Computed values

HSE06 run on monoclinic zirconium dioxide (space group P2₁/c, no. 14), pair made of Sr replacing Zr and Si replacing Zr, charge -1, spin 1/2, about C1 symmetry, nucleus: Zr with 7 O at 2.07 to 2.28 Å, 2.17 Å from the atom with the most spin (remark: this charge is never the stable one; the isotropic part lacks core polarization) finished: ⁹¹Zr anisotropic hyperfine coupling constant b (A∥ = a + 2b) = -1.55 MHz
DD-PBE0 on HSE06 geometries run on HZO (space group Pc, no. 7), pair made of Ti replacing Hf and F replacing O, polar orthorhombic phase, Hf and Zr in alternate (001) planes, charge 0, spin 1/2, on the O site with 2 Hf and 1 Zr at a mean 2.11 Å, about C1 symmetry, nucleus: Zr with 7 O at 2.04 to 2.25 Å, 3.35 Å from the atom with the most spin (remark: hardly checked against measurements for such a metal; the isotropic part lacks core polarization) finished: ⁹¹Zr anisotropic hyperfine coupling constant b (A∥ = a + 2b) = 0.29 MHz